First-principles data

crystal  space group  case  functional  remark  result
β-Si3N4  P63/m  O on N's site, on the N site with 3 Si neighbours at a mean 1.74 Å, net spin 1 μB at charge -2 and 0 μB at charge -3, in a metastable form at charge -2  r²SCAN  it has rearranged away from the named sites; one charge is never the lowest (negative U); such values missed their lab check  relaxation energy (charge -2, from the geometry of charge -3) 0.91 eV; Huang Rhys factor (charge -2, from the geometry of charge -3) 15; effective phonon energy (charge -2, along the -2/-3 configuration coordinate) 53 meV; relaxation energy (charge -3, from the geometry of charge -2) 0.94 eV; Huang Rhys factor (charge -3, from the geometry of charge -2) 14; effective phonon energy (charge -3, along the -2/-3 configuration coordinate) 58 meV
monoclinic InGaZnO4  P2/m  selenium substituting for oxygen, with its cations ordered, on the O site with 1 Ga + 3 In neighbours at a mean 2.15 Å, net spin 0 μB at charge +6 and 1 μB at charge +5, in a metastable form at charge +6  HSE06  it has rearranged away from the named sites; the same atoms are lower as another defect; a lower electronic state was found; one charge is never the lowest (negative U); an unsure charge correction; one vibration describes it poorly; such values missed their lab check  Huang Rhys factor (charge +6, from the geometry of charge +5) 56; effective phonon energy (charge +6, along the +6/+5 configuration coordinate) 44 meV; effective phonon energy (charge +5, along the +6/+5 configuration coordinate) 24 meV
a 6-atom Ag cluster on bare ZrN(100)  -  lowest heaped or upright form  r²SCAN+rVV10  -  shortest Ag-Ag distance within the cluster 2.69 Å; shortest distance to a surface N atom 2.38 Å; net Bader charge on the cluster -1.43 e; net Hirshfeld spin moment on the cluster 0.0 μB; adhesion energy against the free cluster frozen in this shape (positive if bound) 5.48 eV
Al(CH3)2Cl2 surface species on a RuAl(100) slab with aluminum termination  -  -  rev-vdW-DF2  this method missed its lab check  formation energy (against Al(s), CH4(g), HCl(g) and H2(g)) -3.44 eV